Relaxed structures from a DFT study of interstitial Ag at the Te core of the Frank partial of interstitial type in CdTe (F-43m)

They can include metastable forms and reference structures, such as a clean host or a free molecule. Learned potentials proposed many of the starting structures, and made any amorphous part.

The defect in the dipole's cell (AgCd312Te312, charge +1), relaxed in r2SCAN:
625
Lattice="24.1519 -24.6526 0.0031 23.9229 24.6526 -0.1369 0 0 18.5481" pbc="T T T"
Cd 41.646 2.278 -0.099
Te 33.547 3.319 -0.063
Cd 35.859 5.048 -0.057
Te 28.048 7.09 -0.08
Te 19.875 7.159 -0.052
Cd 22.605 8.023 -0.068
Cd 30.724 8.102 -0.105
Te 22.676 10.871 -0.089
Cd 25.371 11.792 -0.104
Cd 17.41 12.192 -0.068
Te 27.926 -15.609 -0.03
Cd 30.614 -14.756 -0.027
Te 14.685 -12.529 0.007
Te 30.63 -11.942 -0.027
Te 22.635 -11.824 -0.023
Cd 17.253 -11.268 -0.008
Cd 33.399 -11.34 -0.026
Cd 25.303 -10.847 -0.028
Te 33.357 -8.49 -0.025
Te 17.361 -8.416 -0.001
Cd 12.054 -8.196 0.029
Te 25.342 -8.007 -0.024
Cd 36.134 -7.942 -0.012
Cd 19.939 -7.17 -0.013
Cd 28.046 -7.105 -0.025
Cd 6.754 -5.135 0.004
Te 36.083 -5.067 0.026
Te 19.973 -4.302 -0.006
Te 28.107 -4.256 -0.02
Cd 30.849 -3.422 -0.016
Cd 22.654 -3.303 -0.016
Te 6.698 -2.302 -0.012
Te 30.863 -0.538 0.012
Te 22.632 -0.445 -0.012
Cd 33.59 0.356 -0.015
Cd 17.279 0.477 -0.009
Cd 25.356 0.463 -0.013
Te 25.318 3.316 -0.04
Te 17.048 3.392 0.031
Cd 28.044 4.232 -0.047
Cd 19.799 4.287 -0.023
Te 11.858 8.534 0.013
Cd 14.693 8.782 -0.019
Te 14.631 11.645 -0.035
Te 12.212 -5.351 0.065
Cd 11.85 5.773 0.251
Cd 37.732 1.983 1.082
Cd 40.493 -1.372 2.008
Te 8.052 1.554 2.008
Te 43.113 -2.344 2.105
Cd 45.487 2.395 2.129
Cd 24.113 23.225 2.137
Te 40.235 -5.806 2.183
Cd 42.985 -5.149 2.166
Cd 8.015 -1.233 2.223
Cd 13.581 -1.05 2.196
Te 40.341 1.41 2.211
Cd 5.344 2.404 2.173
Te 12.867 4.103 2.218
Te 37.398 4.515 2.242
Cd 39.956 5.764 2.154
Te 32.105 7.181 2.213
Cd 26.673 8.016 2.238
Cd 34.561 8.677 2.161
Te 26.728 10.866 2.215
Te 34.687 11.526 2.184
Cd 21.373 11.867 2.232
Cd 29.395 11.883 2.199
Te 21.405 14.702 2.203
Te 29.452 14.74 2.184
Cd 24.095 15.598 2.193
Cd 32.036 15.942 2.186
Cd 16.081 16.032 2.221
Te 24.097 18.43 2.164
Cd 26.746 19.405 2.171
Te 24.2 -23.259 2.265
Te 21.387 -19.443 2.293
Te 29.206 -19.439 2.26
Cd 24.007 -18.42 2.286
Te 16.01 -16.07 2.311
Te 31.927 -15.749 2.275
Te 23.961 -15.595 2.29
Cd 18.606 -14.907 2.299
Cd 26.615 -14.628 2.284
Te 34.687 -12.356 2.313
Te 18.655 -12.071 2.308
Cd 13.29 -11.771 2.333
Te 26.634 -11.801 2.292
Cd 21.266 -10.928 2.297
Cd 29.334 -10.928 2.29
Te 37.424 -9.046 2.3
Te 21.313 -8.078 2.303
Te 29.365 -8.095 2.293
Cd 15.963 -7.594 2.312
Cd 32.117 -7.358 2.29
Cd 23.985 -7.08 2.298
Te 8.215 -5.872 2.3
Te 16.05 -4.732 2.32
Te 32.144 -4.491 2.301
Te 24.032 -4.23 2.299
Cd 18.588 -3.396 2.316
Cd 26.742 -3.314 2.3
Te 2.831 -2.41 2.301
Te 34.894 -0.88 2.345
Te 18.54 -0.503 2.345
Te 26.755 -0.46 2.304
Cd 29.483 0.436 2.327
Cd 21.246 0.479 2.314
Te 21.18 3.339 2.298
Te 29.441 3.301 2.274
Cd 23.922 4.231 2.283
Cd 32.141 4.278 2.25
Cd 15.647 4.613 2.3
Cd 7.7 6.101 2.26
Te 23.965 7.082 2.253
Te 15.843 7.519 2.287
Cd 18.6 8.228 2.272
Te 18.641 11.082 2.252
Cd 13.339 12.746 2.285
Te 13.429 -8.926 2.367
Cd 10.787 -4.628 2.389
Cd 34.927 -3.817 2.36
Cd 10.542 9.475 2.363
Te 10.837 -1.78 2.483
Cd 37.069 0.024 3.997
Te 39.049 -2.044 4.336
Cd 44.376 -1.415 4.434
Cd 11.781 5.485 4.419
Te 22.85 22.238 4.447
Cd 25.493 -22.237 4.537
Cd 38.911 -4.829 4.501
Te 3.993 1.438 4.471
Te 44.28 1.392 4.454
Cd 8.965 2.372 4.531
Te 41.384 5.077 4.483
Te 35.962 7.911 4.479
Cd 30.724 8.102 4.531
Cd 38.492 9.262 4.496
Te 22.679 10.864 4.549
Te 30.762 10.978 4.518
Cd 25.373 11.793 4.533
Cd 33.295 12.313 4.505
Te 25.422 14.637 4.509
Te 17.366 14.998 4.541
Cd 28.083 15.627 4.502
Cd 20.11 15.702 4.52
Te 20.119 18.52 4.485
Te 28.098 18.47 4.477
Cd 22.799 19.409 4.483
Te 25.303 -19.413 4.593
Cd 20.071 -18.523 4.617
Cd 27.936 -18.436 4.583
Te 20.005 -15.711 4.619
Te 27.924 -15.619 4.593
Cd 30.607 -14.76 4.576
Cd 22.632 -14.653 4.61
Te 14.699 -12.546 4.639
Te 30.63 -11.944 4.604
Te 22.634 -11.821 4.617
Cd 17.255 -11.257 4.625
Cd 33.391 -11.309 4.629
Cd 25.303 -10.847 4.612
Te 9.503 -9.493 4.645
Te 33.357 -8.468 4.616
Te 17.356 -8.407 4.631
Te 25.344 -8.007 4.616
Cd 36.138 -7.938 4.623
Cd 19.94 -7.179 4.624
Cd 28.049 -7.105 4.615
Cd 6.782 -5.093 4.598
Te 19.981 -4.313 4.622
Te 28.108 -4.256 4.62
Cd 30.851 -3.426 4.62
Cd 22.657 -3.308 4.618
Te 6.816 -2.259 4.555
Cd 4.13 -1.379 4.59
Te 22.64 -0.452 4.624
Cd 33.589 0.356 4.625
Cd 25.361 0.462 4.621
Cd 41.626 2.277 4.563
Te 25.321 3.314 4.601
Te 33.547 3.319 4.572
Te 16.976 3.373 4.594
Cd 28.045 4.232 4.592
Cd 19.739 4.262 4.603
Cd 35.855 5.055 4.579
Te 8.976 5.171 4.586
Te 19.866 7.141 4.589
Te 28.047 7.089 4.556
Cd 22.596 8.013 4.574
Te 11.842 8.322 4.622
Cd 14.648 8.753 4.59
Te 14.597 11.613 4.605
Cd 17.378 12.168 4.566
Cd 12.027 -8.137 4.684
Te 36.086 -5.062 4.664
Cd 14.69 -3.942 4.673
Te 30.863 -0.54 4.65
Cd 17.103 0.425 4.65
Te 12.141 -5.295 4.762
Te 14.586 -1.085 4.754
Te 11.709 1.762 4.92
Cd 11.552 -1.088 5.11
Cd 37.714 1.991 5.673
Cd 40.484 -1.374 6.654
Cd 24.125 23.243 6.746
Te 40.228 -5.806 6.819
Cd 42.977 -5.149 6.805
Te 43.103 -2.344 6.752
Te 7.66 1.393 6.781
Cd 45.55 2.387 6.752
Cd 39.946 5.768 6.795
Cd 34.561 8.671 6.802
Te 34.689 11.519 6.82
Cd 29.391 11.878 6.836
Te 21.404 14.696 6.836
Te 29.444 14.734 6.823
Cd 24.095 15.594 6.825
Cd 32.02 15.951 6.82
Te 24.108 18.427 6.796
Cd 26.759 19.407 6.789
Te 24.272 -23.239 6.876
Te 21.396 -19.452 6.927
Te 29.207 -19.396 6.914
Cd 24.011 -18.422 6.908
Te 31.908 -15.705 6.909
Te 23.969 -15.598 6.923
Cd 18.599 -14.902 6.935
Cd 26.627 -14.637 6.917
Te 34.691 -12.393 6.927
Te 18.65 -12.067 6.945
Te 26.637 -11.808 6.927
Cd 21.263 -10.928 6.938
Cd 29.336 -10.935 6.924
Te 37.419 -9.047 6.937
Te 21.312 -8.078 6.942
Te 29.37 -8.099 6.931
Cd 32.118 -7.348 6.937
Cd 23.984 -7.08 6.934
Te 8.161 -5.867 6.942
Te 32.151 -4.482 6.941
Te 24.028 -4.23 6.938
Cd 18.606 -3.381 6.936
Cd 26.738 -3.315 6.938
Te 2.841 -2.405 6.878
Cd 8.066 -1.416 6.931
Te 18.531 -0.501 6.947
Te 26.754 -0.462 6.942
Cd 21.229 0.479 6.93
Te 40.302 1.406 6.857
Cd 5.053 2.451 6.864
Te 21.16 3.339 6.921
Te 29.443 3.299 6.911
Cd 23.903 4.227 6.913
Cd 32.142 4.276 6.888
Te 37.392 4.508 6.875
Cd 7.712 6.16 6.895
Te 23.965 7.077 6.89
Te 32.103 7.179 6.85
Te 15.813 7.501 6.921
Cd 26.672 8.012 6.874
Cd 18.588 8.221 6.905
Cd 10.54 9.419 6.915
Te 26.725 10.862 6.852
Te 18.632 11.073 6.884
Cd 21.367 11.859 6.864
Cd 13.334 12.747 6.927
Cd 16.076 16.032 6.856
Te 16.004 -16.067 6.956
Cd 13.296 -11.789 6.955
Te 13.445 -8.947 6.974
Cd 15.974 -7.607 6.964
Te 16.089 -4.75 6.973
Cd 34.934 -3.806 6.998
Te 34.914 -0.867 6.981
Cd 29.481 0.434 6.964
Cd 15.911 4.557 6.981
Cd 10.684 -4.541 7.089
Te 12.98 4.73 7.085
Te 10.73 -1.77 7.609
Te 12.017 2.148 7.625
Cd 37.071 0.037 8.665
Cd 9.213 2.535 8.763
Te 14.506 -0.892 8.906
Te 39.042 -2.049 8.981
Cd 38.909 -4.834 9.143
Cd 44.398 -1.416 9.066
Te 44.298 1.393 9.066
Te 41.39 5.076 9.114
Te 35.965 7.907 9.118
Cd 38.488 9.275 9.14
Cd 33.294 12.314 9.137
Te 25.407 14.628 9.147
Cd 28.067 15.612 9.138
Te 20.131 18.531 9.118
Te 28.058 18.452 9.121
Cd 22.811 19.419 9.109
Te 22.879 22.247 9.07
Cd 25.431 -22.222 9.235
Te 25.285 -19.401 9.235
Cd 20.076 -18.523 9.246
Cd 27.916 -18.424 9.229
Te 27.926 -15.609 9.241
Cd 30.613 -14.753 9.242
Cd 22.635 -14.658 9.242
Te 30.63 -11.939 9.246
Cd 33.399 -11.337 9.246
Cd 25.306 -10.848 9.245
Te 33.358 -8.488 9.248
Cd 28.049 -7.106 9.248
Cd 14.662 -3.736 9.193
Te 6.66 -2.312 9.214
Cd 4.005 -1.392 9.227
Te 22.631 -0.451 9.245
Te 3.912 1.425 9.209
Cd 41.643 2.277 9.175
Te 25.316 3.313 9.23
Te 33.548 3.319 9.211
Cd 28.041 4.231 9.225
Cd 19.755 4.26 9.248
Cd 35.859 5.047 9.219
Te 9.057 5.266 9.205
Te 19.867 7.14 9.22
Te 28.046 7.088 9.194
Cd 22.594 8.012 9.206
Cd 30.722 8.1 9.169
Te 22.671 10.862 9.185
Te 30.763 10.976 9.155
Te 14.631 11.65 9.239
Cd 25.366 11.785 9.17
Cd 17.41 12.194 9.205
Te 17.381 15.02 9.175
Cd 20.127 15.715 9.154
Te 20.006 -15.711 9.251
Te 14.686 -12.532 9.285
Te 22.638 -11.825 9.252
Cd 17.253 -11.269 9.269
Te 9.504 -9.494 9.269
Te 17.366 -8.418 9.277
Cd 12.052 -8.186 9.295
Te 25.345 -8.009 9.251
Cd 36.135 -7.94 9.262
Cd 19.941 -7.168 9.26
Te 12.232 -5.35 9.319
Cd 6.743 -5.134 9.265
Te 36.084 -5.065 9.3
Te 19.972 -4.304 9.265
Te 28.11 -4.257 9.254
Cd 30.851 -3.423 9.258
Cd 22.65 -3.308 9.257
Te 30.867 -0.539 9.285
Cd 17.04 0.328 9.273
Cd 33.593 0.356 9.259
Cd 25.353 0.461 9.255
Te 17.021 3.335 9.299
Te 11.856 8.554 9.297
Cd 14.694 8.787 9.251
Cd 11.827 5.797 9.562
Cd 37.733 1.982 10.358
Te 8.039 1.572 11.238
Cd 40.497 -1.372 11.284
Cd 42.986 -5.147 11.441
Te 43.117 -2.343 11.382
Cd 7.925 -1.211 11.431
Cd 13.503 -0.985 11.414
Cd 5.33 2.412 11.428
Cd 45.485 2.395 11.402
Cd 39.957 5.763 11.43
Cd 34.562 8.679 11.435
Te 24.091 18.429 11.437
Cd 26.739 19.404 11.437
Cd 24.101 23.226 11.409
Te 24.197 -23.257 11.534
Te 29.194 -19.433 11.537
Te 31.922 -15.739 11.55
Te 40.236 -5.805 11.458
Te 16.019 -4.686 11.523
Te 40.342 1.41 11.487
Te 29.442 3.301 11.546
Te 12.867 4.101 11.502
Cd 32.141 4.279 11.524
Te 37.398 4.515 11.517
Cd 15.653 4.61 11.525
Cd 7.684 6.113 11.527
Te 23.964 7.081 11.526
Te 32.106 7.182 11.487
Cd 26.671 8.014 11.511
Cd 18.599 8.226 11.537
Te 26.725 10.864 11.488
Te 18.641 11.08 11.524
Te 34.688 11.529 11.457
Cd 21.371 11.866 11.504
Cd 29.393 11.878 11.473
Te 21.403 14.701 11.477
Te 29.445 14.734 11.457
Cd 24.093 15.596 11.465
Cd 32.03 15.928 11.454
Cd 16.082 16.034 11.494
Te 21.386 -19.444 11.568
Cd 24.006 -18.419 11.557
Te 16.011 -16.071 11.588
Te 23.961 -15.594 11.564
Cd 18.607 -14.91 11.574
Cd 26.615 -14.627 11.555
Te 34.686 -12.345 11.591
Te 18.66 -12.075 11.581
Cd 13.29 -11.763 11.606
Te 26.635 -11.8 11.566
Cd 21.269 -10.928 11.57
Cd 29.335 -10.928 11.565
Te 37.425 -9.043 11.574
Te 13.43 -8.917 11.634
Te 21.316 -8.079 11.575
Te 29.366 -8.094 11.569
Cd 15.95 -7.551 11.56
Cd 32.117 -7.357 11.565
Cd 23.988 -7.081 11.571
Te 8.193 -5.886 11.567
Cd 10.772 -4.68 11.615
Te 32.145 -4.49 11.576
Te 24.034 -4.231 11.57
Cd 34.928 -3.816 11.635
Cd 18.577 -3.396 11.584
Cd 26.744 -3.314 11.573
Te 2.817 -2.412 11.563
Te 10.761 -1.814 11.64
Te 34.895 -0.879 11.621
Te 18.536 -0.507 11.565
Te 26.757 -0.461 11.571
Cd 29.485 0.436 11.599
Cd 21.239 0.479 11.558
Te 21.18 3.338 11.561
Cd 23.92 4.23 11.552
Te 15.842 7.518 11.556
Cd 10.536 9.488 11.642
Cd 13.34 12.749 11.559
Cd 37.07 0.024 13.273
Te 39.051 -2.044 13.611
Cd 44.38 -1.415 13.712
Te 3.989 1.437 13.734
Te 44.284 1.392 13.731
Cd 11.786 5.499 13.683
Te 28.088 18.472 13.75
Te 22.856 22.239 13.729
Cd 25.487 -22.237 13.807
Cd 38.912 -4.829 13.775
Te 6.795 -2.261 13.797
Cd 41.629 2.276 13.838
Cd 8.914 2.421 13.75
Te 33.547 3.321 13.846
Te 17.002 3.394 13.844
Te 41.386 5.076 13.758
Te 28.049 7.091 13.829
Te 35.963 7.913 13.753
Cd 22.602 8.018 13.847
Cd 30.726 8.104 13.805
Cd 38.492 9.267 13.77
Te 22.679 10.868 13.822
Te 30.765 10.98 13.792
Cd 25.374 11.795 13.807
Cd 17.379 12.168 13.838
Cd 33.298 12.316 13.778
Te 25.42 14.639 13.782
Te 17.366 14.998 13.815
Cd 28.081 15.627 13.775
Cd 20.111 15.703 13.794
Te 20.12 18.521 13.76
Cd 22.8 19.41 13.758
Te 25.296 -19.413 13.867
Cd 20.072 -18.524 13.892
Cd 27.924 -18.428 13.857
Te 20.007 -15.711 13.895
Te 27.921 -15.613 13.869
Cd 30.605 -14.757 13.853
Cd 22.633 -14.653 13.885
Te 14.698 -12.54 13.912
Te 30.629 -11.942 13.881
Te 22.635 -11.82 13.892
Cd 33.389 -11.304 13.908
Cd 17.253 -11.248 13.888
Cd 25.304 -10.846 13.887
Te 9.506 -9.487 13.916
Te 33.357 -8.465 13.892
Te 17.35 -8.396 13.874
Cd 12.03 -8.128 13.947
Te 25.345 -8.006 13.892
Cd 36.139 -7.937 13.898
Cd 19.94 -7.179 13.893
Cd 28.049 -7.104 13.89
Cd 6.772 -5.102 13.865
Te 36.087 -5.061 13.939
Te 19.98 -4.312 13.887
Te 28.107 -4.255 13.894
Cd 14.706 -3.954 13.905
Cd 30.85 -3.425 13.894
Cd 22.658 -3.306 13.885
Cd 4.101 -1.381 13.853
Te 14.709 -1.065 13.9
Te 30.862 -0.539 13.924
Te 22.645 -0.449 13.873
Cd 33.588 0.357 13.899
Cd 17.203 0.471 13.888
Cd 25.366 0.463 13.887
Te 25.325 3.315 13.871
Cd 28.049 4.234 13.864
Cd 19.765 4.276 13.869
Cd 35.855 5.057 13.854
Te 8.977 5.202 13.857
Te 19.871 7.151 13.86
Te 11.844 8.329 13.897
Cd 14.651 8.753 13.857
Te 14.598 11.613 13.878
Te 12.141 -5.271 14.009
Te 11.633 1.676 14.132
Cd 10.985 -1.128 14.271
Cd 37.715 1.991 14.949
Cd 40.485 -1.374 15.93
Te 43.105 -2.344 16.029
Te 7.644 1.457 16.039
Cd 45.554 2.386 16.028
Cd 24.136 23.242 16.027
Te 40.229 -5.808 16.094
Cd 42.978 -5.149 16.08
Te 40.304 1.406 16.132
Cd 5.005 2.457 16.139
Te 37.393 4.509 16.149
Cd 39.948 5.769 16.069
Te 32.104 7.181 16.124
Cd 26.679 8.017 16.148
Cd 34.562 8.673 16.076
Te 26.728 10.867 16.126
Te 34.689 11.523 16.095
Cd 21.366 11.86 16.138
Cd 29.394 11.88 16.11
Te 21.404 14.697 16.111
Te 29.442 14.737 16.097
Cd 24.095 15.595 16.1
Cd 32.02 15.943 16.092
Cd 16.076 16.031 16.131
Te 24.11 18.429 16.072
Cd 26.76 19.409 16.068
Te 24.279 -23.239 16.154
Te 21.396 -19.453 16.203
Te 29.195 -19.392 16.187
Cd 24.01 -18.423 16.186
Te 16.005 -16.065 16.228
Te 31.905 -15.708 16.185
Te 23.969 -15.598 16.199
Cd 18.598 -14.896 16.207
Cd 26.626 -14.636 16.195
Te 34.69 -12.395 16.202
Te 18.646 -12.059 16.211
Cd 13.294 -11.781 16.226
Te 26.636 -11.806 16.203
Cd 21.262 -10.926 16.211
Cd 29.335 -10.934 16.201
Te 37.419 -9.05 16.211
Te 13.439 -8.935 16.245
Te 21.308 -8.076 16.214
Te 29.369 -8.098 16.207
Cd 15.983 -7.627 16.218
Cd 32.117 -7.347 16.213
Cd 23.981 -7.077 16.208
Te 8.147 -5.868 16.213
Te 16.105 -4.763 16.205
Te 32.149 -4.482 16.216
Te 24.024 -4.226 16.21
Cd 18.626 -3.384 16.21
Cd 26.736 -3.313 16.211
Te 2.857 -2.403 16.165
Cd 7.893 -1.333 16.198
Ag 13.166 -0.943 16.159
Te 18.587 -0.492 16.195
Te 26.749 -0.459 16.216
Cd 29.478 0.435 16.238
Cd 21.285 0.491 16.196
Te 21.177 3.349 16.191
Te 29.443 3.3 16.185
Cd 23.92 4.235 16.186
Cd 32.142 4.277 16.162
Cd 15.938 4.557 16.226
Cd 7.701 6.156 16.176
Te 23.972 7.085 16.164
Te 15.807 7.493 16.193
Cd 18.587 8.22 16.176
Cd 10.537 9.419 16.19
Te 18.63 11.072 16.158
Cd 13.335 12.744 16.201
Cd 34.933 -3.806 16.273
Te 34.911 -0.867 16.255
Te 12.998 4.675 16.319
Cd 10.694 -4.616 16.351
Te 11.981 2.104 16.836
Te 10.616 -1.815 16.918
Cd 37.068 0.037 17.938
Cd 9.158 2.527 18.094
Te 39.039 -2.05 18.253
Cd 44.403 -1.416 18.341
Te 14.819 -1.036 18.344
Te 44.301 1.392 18.341
Te 22.884 22.247 18.347
Cd 38.909 -4.835 18.416
Te 41.391 5.076 18.387
Te 35.965 7.908 18.391
Cd 38.487 9.278 18.411
Te 30.763 10.979 18.429
Cd 33.295 12.315 18.413
Te 25.413 14.635 18.422
Te 17.381 15.019 18.45
Cd 28.073 15.619 18.417
Cd 20.127 15.714 18.43
Te 20.133 18.531 18.393
Te 28.067 18.46 18.398
Cd 22.813 19.419 18.387
Cd 25.434 -22.226 18.516
Te 25.286 -19.404 18.511
Cd 20.076 -18.52 18.521
Cd 27.915 -18.423 18.512
Te 20.004 -15.707 18.523
Cd 22.633 -14.657 18.517
Te 9.502 -9.491 18.545
Cd 14.722 -3.932 18.507
Cd 4.025 -1.397 18.518
Te 3.92 1.421 18.497
Te 9.069 5.263 18.473
